Simulation summary

At the at 10600 nm, r2SCAN carried to HSE06's gap by Miller's rule level, K₂HgSnSe₄ [I4̄2m] shows a largest d for like polarisations at 10600 nm of 15.12 pm/V, a powder's d at 10600 nm of 11.07 pm/V, a phase-matched d²/n³ at 10600 nm of 1.377 pm²/V² and a largest phase-matched effective d at 10600 nm of 3.79 pm/V.